Ti2W5 [Fmmm], +0.75% uniaxial strain along [001] | PET-MAD-S 1.6 (machine-learned potential) | energy relative to the unstrained cell: 0.584 meV/atom | uniaxial stress, positive in tension: 1.571 GPa
praseodymium nitride [Fm-3m, no. 225], +1% biaxial strain in the (001) plane | SevenNet-0 (machine-learned potential) | energy relative to the unstrained cell: 2.570 meV/atom | mean in-plane stress, positive in tension: 2.262 GPa
alumotantite (aluminum tantalate), -2% biaxial strain in the (100) plane | PET-OMat-S (machine-learned potential) | energy relative to the unstrained cell: 10.33 meV/atom | mean in-plane stress, positive in tension: -8.342 GPa
Ga5As4Sb [Imm2, no. 44], +1.5% biaxial strain in the (010) plane | PBEsol (remark: doubtful) | energy relative to the unstrained cell: 4.261 meV/atom
B1 potassium chloride, -1.2% biaxial strain in the (001) plane | PBE | energy relative to the unstrained cell: 1.490 meV/atom | mean in-plane stress, positive in tension: -0.535 GPa
Al2ZrO5 [Cmcm, no. 63], +3.38% shear strain between [100] and [001] | rigid-ion Morse (force field) | energy relative to the unstrained cell: 3.854 meV/atom | shear stress: 3.269 GPa
Sc2GaN3 [Immm, no. 71], +2.4% uniaxial strain along [100] | PET-OMat-S (machine-learned potential) | energy relative to the unstrained cell: 6.808 meV/atom | uniaxial stress, positive in tension: 8.088 GPa
Ba2SrTi3O9 [Pm, no. 6], +2.4% biaxial strain in the (001) plane | MACE-MPA-0+D3(BJ) (machine-learned potential) | energy relative to the unstrained cell: 8.386 meV/atom | mean in-plane stress, positive in tension: 4.278 GPa
NiAgAl2 [R3m, no. 160], +1.5% biaxial strain in the (0001) plane | PBEsol (remark: doubtful) | energy relative to the unstrained cell: 4.122 meV/atom
In4Al2N3As3 [Pmm2], -3% biaxial strain in the (001) plane | PBEsol (remark: doubtful) | energy relative to the unstrained cell: 9.887 meV/atom
Ni2Zn2SbAs [P4mm, no. 99], -1.5% uniaxial strain along [001], other dimensions held | PBEsol (remark: doubtful) | energy relative to the unstrained cell: 1.914 meV/atom
W3Mo2 [C2/m, no. 12], -1% biaxial strain in the (010) plane | EAM (force field) | energy relative to the unstrained cell: 5.257 meV/atom | mean in-plane stress, positive in tension: -5.403 GPa
NaMg4Sc [F-43m, no. 216], -2.4% uniaxial strain along [111] | SevenNet-0 (machine-learned potential) | energy relative to the unstrained cell: 1.782 meV/atom | uniaxial stress, positive in tension: -0.938 GPa
Pt2Ni2GeSi3 [P4mm], +2% biaxial strain in the (001) plane | PET-OMat-S (machine-learned potential) | energy relative to the unstrained cell: 6.730 meV/atom | mean in-plane stress, positive in tension: 3.889 GPa
2H-gallium phosphide, +2.4% uniaxial strain along [11-20] | PBE | energy relative to the unstrained cell: 4.771 meV/atom | uniaxial stress, positive in tension: 3.011 GPa
Cu4AlGa3O8 [P-3m1], -2.4% biaxial strain in the (0001) plane | PET-OMAD-S (machine-learned potential) | energy relative to the unstrained cell: 11.91 meV/atom | mean in-plane stress, positive in tension: -7.788 GPa
cupric oxide [P42/mmc, no. 131], -1.5% biaxial strain in the (001) plane | PET-OMAD-S (machine-learned potential) | energy relative to the unstrained cell: 2.488 meV/atom | mean in-plane stress, positive in tension: -2.519 GPa
InGaAlSb3 [Imm2, no. 44], -0.5% uniaxial strain along [001] | PBEsol | energy relative to the unstrained cell: 0.113 meV/atom | uniaxial stress, positive in tension: -0.235 GPa
In3P2As [Cm], -3% biaxial strain in the (001) plane | PET-OMat-S+D3(BJ) (machine-learned potential) | energy relative to the unstrained cell: 17.48 meV/atom | mean in-plane stress, positive in tension: -3.580 GPa
KNiP3O9 [R3, no. 146], -0.75% biaxial strain in the (11-20) plane | CHGNet 0.3.0 (machine-learned potential) | energy relative to the unstrained cell: 0.271 meV/atom | mean in-plane stress, positive in tension: -0.406 GPa
β-gallium(II) sulfide [P63/mmc, no. 194], -2.25% biaxial strain in the (0001) plane | MACE-MPA-0+D3(BJ) (machine-learned potential) | energy relative to the unstrained cell: 11.07 meV/atom | mean in-plane stress, positive in tension: -3.809 GPa
SnSiO4 [Cmmm, no. 65], +3% biaxial strain in the (010) plane | rigid-ion Morse (force field) | energy relative to the unstrained cell: 35.90 meV/atom | mean in-plane stress, positive in tension: 17.85 GPa
CaMnF4 [I4/mcm, no. 140], +1.2% biaxial strain in the (001) plane | SevenNet-l3i5 (machine-learned potential) | energy relative to the unstrained cell: 1.654 meV/atom | mean in-plane stress, positive in tension: 1.624 GPa
ScInGa2O6 [R3], +1.5% shear strain between [1-100] and [11-20] | PET-OMat-S (machine-learned potential) | energy relative to the unstrained cell: 0.594 meV/atom | shear stress: 1.125 GPa
NbFeCoSi [F-43m, no. 216], +1.5% uniaxial strain along [110] | CHGNet 0.3.0 (machine-learned potential) | energy relative to the unstrained cell: -0.225 meV/atom | uniaxial stress, positive in tension: 0.490 GPa
matlockite-type BaFI [P4/nmm], -2.25% uniaxial strain along [110], other dimensions held | PET-MAD-S 1.6 (machine-learned potential) | energy relative to the unstrained cell: 2.985 meV/atom | uniaxial stress, positive in tension: -1.497 GPa
Ba2Zr6BCl17 [I4/m, no. 87], +2.4% biaxial strain in the (110) plane | PBEsol | energy relative to the unstrained cell: 3.321 meV/atom | mean in-plane stress, positive in tension: 1.088 GPa
W4Se5Te3 [Cm, no. 8], +1.6% biaxial strain in the (100) plane, other dimensions held | PET-OMAD-S+D3(BJ) (machine-learned potential) | energy relative to the unstrained cell: 7.304 meV/atom | mean in-plane stress, positive in tension: 3.457 GPa
YScN2 [C2/m, no. 12], +0.8% uniaxial strain along [100] | PW91 | energy relative to the unstrained cell: 0.851 meV/atom | uniaxial stress, positive in tension: 2.574 GPa
cesium iodide [Fm-3m, no. 225], +1.5% biaxial strain in the (001) plane | PBE | energy relative to the unstrained cell: 1.597 meV/atom | mean in-plane stress, positive in tension: 0.282 GPa
Sr5Sb3O12 [P-1, no. 2], -1.6% uniaxial strain along [010] | MACE-MPA-0 (machine-learned potential) | energy relative to the unstrained cell: 1.549 meV/atom | uniaxial stress, positive in tension: -2.062 GPa
Cd3PSb [Pmm2, no. 25], +1% biaxial strain in the (001) plane | PET-OMat-S (machine-learned potential) | energy relative to the unstrained cell: 0.999 meV/atom | mean in-plane stress, positive in tension: 0.557 GPa